Calculated properties

Task: estimate the r²SCAN result for MgSe8Zn7 (space group F-43m).
Answer: volume 23.2 Å³/atom